Computed values

formula, case, functional, remark, electronic energy of reaction [eV], reaction free energy at 200 °C with each gas at 1 bar [eV], reaction free energy at 300 °C with each gas at 1 bar [eV], reaction free energy at 400 °C with each gas at 1 bar [eV]
reaction Ni(dmap)2(g) + SiH3N(CH3)2(g) → NiSi(s) + 2 CH3N(CH3)CH2C(CH3)O(g) + CH3NCH2(g) + 3 H2(g), dmap: 1-dimethylamino-2-propoxide, rev-vdW-DF2, "this method missed its lab check, putting depositions too far uphill", 1.30, -2.30, -2.93, -3.57
the reaction Rh(acac)(cod)(g) + 53/2 N2O(g) → Rh(s) + 13 CO2(g) + 7 H2(g) + 53/2 N2(g) + 5/2 H2O(g), "acac: acetylacetonate, cod: 1,5-cyclooctadiene", rev-vdW-DF2, "this method missed its lab check, putting depositions too far uphill", -59.36, -76.61, -79.68, -82.80
reaction Ru(EtCp)2(g) + 7 N2H4(g) → Ru(s) + 14 HCN(g) + 16 H2(g), -, optB88-vdW//rev-vdW-DF2, "this method missed its lab check, putting depositions too far uphill", 16.06, -3.24, -6.34, -9.48
the reaction Mo(N(CH3)2)4(g) + 8 H2O(g) → Mo(s) + 8 CO(g) + 20 H2(g) + 2 N2(g), -, r²SCAN+rVV10//rev-vdW-DF2, "this method missed its lab check, putting depositions too far uphill", 18.30, 1.05, -1.65, -4.39
reaction Co(acac)2(g) + 3 SiH2Cl2(g) → CoSi2(s) + CH3CHCHC(CH3)O(g) + CH3CCH(g) + SiCl2(g) + HCHO(g) + CO(g) + 4 HCl(g) + H2O(g), acac: acetylacetonate, r²SCAN+rVV10//rev-vdW-DF2, "this method missed its lab check, putting depositions too far uphill", 8.15, 3.48, 2.58, 1.67
the reaction IrH(CO)4(g) + 9/2 O3(g) → Ir(s) + 4 CO2(g) + 9/2 O2(g) + 1/2 H2O(g), -, RPBE//rev-vdW-DF2, "this method missed its lab check, putting depositions too far uphill", -17.49, -19.27, -19.68, -20.08
the reaction 1/3 Rh(s) + HI(g) → 1/3 RhI3(s) + 1/2 H2(g), -, r²SCAN+rVV10//rev-vdW-DF2, not checked against measurements, -0.83, -0.35, -0.25, -0.16
reaction 3 Ir(Me-amd)(CO)2(g) + 10 SiH2I2(g) → Ir3Si5(s) + 5 SiI4(g) + 3 CH3CHNCH3(g) + 3 CH2NH(g) + 6 CO(g) + 17/2 H2(g), "Me-amd: N,N'-dimethylacetamidinate", RPBE//rev-vdW-DF2, "this method missed its lab check, putting depositions too far uphill", 1.86, -5.59, -6.98, -8.38
reaction Ni(CH2CHCH2)Cp(g) + 6 SiH2I2(g) → NiSi2(s) + CpH(g) + 4 SiHI3(g) + CH3CHCH2(g) + 3 H2(g), -, optB88-vdW//rev-vdW-DF2, "this method missed its lab check, putting depositions too far uphill", -2.21, -3.05, -3.23, -3.42
the reaction 25/8 IrSi(s) + IrCl(CO)3(g) → 11/8 Ir3Si(s) + 3/2 SiO2(s) + 3 C(s) + 1/4 SiCl4(g), -, rev-vdW-DF2, "this method missed its lab check, putting depositions too far uphill", -7.73, -6.29, -6.01, -5.73
"deposition of MoSi2(s) from MoCl5(g) and 13/4 SiH2I2(g), releasing 5/4 SiCl4(g) and 13/2 HI(g)", -, optB88-vdW//rev-vdW-DF2, "this method missed its lab check, putting depositions too far uphill", 0.01, -1.96, -2.31, -2.67
the reaction NbCp(CO)4(g) + 2 SiH3N(CH3)2(g) → NbSi2(s) + 2 CH3NCH2(g) + 5/3 CH3CCH(g) + 4 CO(g) + 19/6 H2(g), -, rev-vdW-DF2, "this method missed its lab check, putting depositions too far uphill", 7.08, 1.20, 0.11, -0.97
the reaction Co(acac)2(g) + AlI3(g) → CoAl(s) + 2 CH3CHCH2(g) + 11/3 CO(g) + 3/2 I2(g) + 1/3 CH4(g) + 1/3 H2O(g), acac: acetylacetonate, rev-vdW-DF2, "this method missed its lab check, putting depositions too far uphill", 5.90, 1.13, 0.22, -0.67
reaction TiCpCl3(g) + 7/6 Si3H8(g) → TiSi2(s) + CpH(g) + 3/2 SiCl2(g) + 25/6 H2(g), -, RPBE//rev-vdW-DF2, "this method missed its lab check, putting depositions too far uphill", 2.48, -0.20, -0.70, -1.21